First-principles data

Q: What does r2SCAN-D4//ωB97X-D3(BJ) give for the gas-phase ion-pair formation e⁻ + Al(iBu)2 → Al(iBu)⁺ + iBu⁻ + e⁻ (remark: not checked against measurements)?
A: The thermodynamic energy threshold E_thr at 0 K is 8.93 eV.

Q: What does ωB97M-V//ωB97X-D3(BJ) give for the gas-phase dissociative electron attachment e⁻ + SiF3(NHtBu) → SiF2(NHtBu) + F⁻ (remark: not checked against measurements)?
A: The thermodynamic energy threshold E_thr at 0 K is 3.73 eV.

Q: What does CCSD(T)//ωB97X-D3(BJ) give for e + AlOBr → O + AlBr+ + 2e (dissociative ionization, gas phase) (remark: not checked against measurements)?
A: The thermodynamic energy threshold E_thr at 0 K is 13.45 eV.

Q: What does B2GP-PLYP-D3(BJ)//ωB97X-D3(BJ) give for the gas-phase dissociative electron attachment e⁻ + BBr3(NCMe) → BBr3⁻ + MeCN (NCMe: acetonitrile) (remark: not checked against measurements)?
A: The thermodynamic energy threshold E_thr at 0 K is -0.37 eV.

Q: What does r2SCAN-D4//ωB97X-D3(BJ) give for the gas-phase DEA channel Si(OH)4 + e⁻ → Si(OH)3 + OH⁻ (remark: not checked against measurements)?
A: The thermodynamic energy threshold E_thr at 0 K is 3.99 eV.

Q: What does ωB97M-V//ωB97X-D3(BJ) give for the reaction TeOF4(g) + e⁻ → TeOF3(g) + F⁻(g) (remark: not checked against measurements; unsure, as CCSD(T) disagrees)?
A: The thermodynamic energy threshold E_thr at 0 K is -0.29 eV.

Q: What does ωB97M-V//ωB97X-D3(BJ) give for the gas-phase dissociative ionization e⁻ + AlMeBr → AlBr⁺ + CH3 + 2 e⁻ (remark: not checked against measurements)?
A: The thermodynamic energy threshold E_thr at 0 K is 10.44 eV.

Task: estimate the ωB97M-V//ωB97X-D3(BJ) result for the gas-phase dissociative electron attachment e⁻ + WCp → W⁻ + Cp (remark: not checked against measurements; a ground state's spin is unsure; a structure keeps a stray imaginary mode).
Answer: thermodynamic energy threshold E_thr at 0 K 2.32 eV

Task: estimate the PBE0-D3(BJ)//ωB97X-D3(BJ) result for the gas-phase dissociative ionization e⁻ + MoO2Cl(OiPr) → MoOCl(OiPr)⁺ + O + 2 e⁻ (remark: not checked against measurements).
Answer: thermodynamic energy threshold E_thr at 0 K 14.09 eV

Task: estimate the B2GP-PLYP-D3(BJ)//ωB97X-D3(BJ) result for the gas-phase dissociative ionization e⁻ + GeMe3(OSiH3) → GeMe2(OSiH3) + CH3⁺ + 2 e⁻ (remark: not checked against measurements).
Answer: thermodynamic energy threshold E_thr at 0 K 13.17 eV

Task: estimate the PBE0-D3(BJ)//ωB97X-D3(BJ) result for the gas-phase dissociative electron attachment e⁻ + Hf(MeCp)Me(OMe) → Hf(MeCp)Me + OCH3⁻ (remark: not checked against measurements).
Answer: thermodynamic energy threshold E_thr at 0 K 3.76 eV

Task: estimate the PBE0-D3(BJ)//ωB97X-D3(BJ) result for the gas-phase dissociative ionization e⁻ + Sc(OMe)2 → Sc(OMe) + OCH3⁺ (rearranged) + 2 e⁻ (remark: not checked against measurements).
Answer: thermodynamic energy threshold E_thr at 0 K 11.95 eV

Q: What does B2GP-PLYP-D3(BJ)//ωB97X-D3(BJ) give for electron-attachment-induced dissociation of gaseous MoBr into Mo⁻ and a neutral bromine atom (remark: not checked against measurements; includes a large, rough spin-orbit shift)?
A: The thermodynamic energy threshold E_thr at 0 K is 2.75 eV.

Q: What does B2GP-PLYP-D3(BJ)//ωB97X-D3(BJ) give for the gas-phase EI fragmentation pathway WH4 + e⁻ → WH3 + H⁺ + 2e⁻ (remark: not checked against measurements)?
A: The thermodynamic energy threshold E_thr at 0 K is 16.47 eV.

Q: What does B2GP-PLYP-D3(BJ)//ωB97X-D3(BJ) give for the gas-phase dissociative ionization e⁻ + InMe(OAc) → InMe + OAc⁺ (rearranged) + 2 e⁻ (remark: not checked against measurements)?
A: The thermodynamic energy threshold E_thr at 0 K is 10.47 eV.

Task: estimate the ωB97M-V//ωB97X-D3(BJ) result for the gas-phase dissociative electron attachment e⁻ + HfOF → HfO⁻ + F (remark: not checked against measurements).
Answer: thermodynamic energy threshold E_thr at 0 K 5.19 eV